Simulation summary

crystal  system  method  remark  IR intensity per cell with the field normal to the surface [km/mol]
hydroxylated (101) face of α-cristobalite SiO₂ with 4.9 OH nm⁻² present as single silanols  band of the Si-O stretch of OH bonded to Si (the lower in wavenumber of 2 such; one mode per cell) at the reacting site after the step O-SiMe3* + ZnEt2 → O-ZnEt* + SiMe3Et (earlier: SiMe3(NMe2) binds at O-H and loses NMe2 as HNMe2), 1.6 nm² cell  GGA-PBEsol  not checked against measurements; the product may have lower forms  83